First-principles data

formula  symmetry  case  method  remark  result
Ir₆VTi  P6̄m2  -  MS1  -  electronic density of states near the Fermi level (within about 0.2 eV) 0.598 states/eV per atom
Ni₅Pd₂Co₅  C2/m  -  EAM (force field)  -  volume 11.8 Å³/atom
Hf3Ni4  I4/mmm  -  BEEF-vdW  -  volume 15.5 Å³/atom
Tl₄SrBaSe₄  P2/m  at the lattice parameters of BaSrTl₄S₄  N12  -  hole conductivity effective mass (directional harmonic mean) 0.298 m_e
MnTl₂SiS₄  I4̄2m  at the lattice parameters of Tl₂MnSiSe₄  DFT (PBEsol)  -  me* 0.32 m_e
CdSrBaP₂  Cmc2₁  -  SevenNet-l3i5 (machine-learned potential)  -  lowest zone-center optical phonon frequency (negative if imaginary) 60.24 cm^-1
ZrTaCr₂C₄  P2/m  -  r2SCAN meta-GGA  not the ground state  longitudinal sound velocity vl (polycrystalline) 7.679 km s⁻¹; aggregate shear-wave velocity VS 4.670 km s⁻¹; θD from the mean sound velocity 700.2 K
VTaSi₆C₈  Pm  uniaxial strain ∥ [100]: +3%  optB88-vdW  -  magnetic moment per atom 0.06 μ_B/atom
Re3Fe7Ni2Pd2  P4mm  -  r2SCAN meta-GGA  doubtful: it includes the strain energy of another functional's geometry  formation enthalpy 0.12 eV/atom
ordered MnS₀.₅Se₀.₅  I4₁/amd  -  MACE-MPA-0 (machine-learned potential)  not the ground state  volume 18.7 Å³/atom
Sn₂TiS₃Se₃  R3  uniaxial strain ∥ [112̄0]: +1%  r2SCAN+D3(BJ)  -  strain energy 0.678 meV/atom; uniaxial stress (+ tensile, − compressive) 0.977 GPa
TiRbBr₃  P6₃/mmc  -  DFT-LDA  -  magnetic moment per atom 0.24 μ_B/atom
Ru2CoAl3  Cmmm  -  SevenNet-0 (machine-learned potential)  -  Voigt–Reuss–Hill shear modulus 62.59 GPa; VRH Young's modulus 167.3 GPa; polycrystalline Poisson's ratio ν (Hill average) 0.337; longitudinal sound velocity vl (polycrystalline) 5.925 km s⁻¹; aggregate shear-wave velocity VS 2.941 km s⁻¹; θD from the mean sound velocity 417.1 K
Ru₂LaSi₂  I4/mmm  -  LDA+U  -  electronic density of states near the Fermi level (within about 0.2 eV) 0.420 states/eV per atom
Np  P4/nmm  (001) biaxial strain, ε = +3.6%  HSE06 hybrid DFT  -  electronic density of states near the Fermi level (within about 0.2 eV) 1.443 states/eV per atom; average Fermi velocity 2.587 10⁵ m/s; strain energy 87.38 meV/atom; average in-plane stress (tensile positive) 18.68 GPa
MoNb₃C₄  I4/mmm  -  r2SCAN meta-GGA  -  formation enthalpy -0.49 eV/atom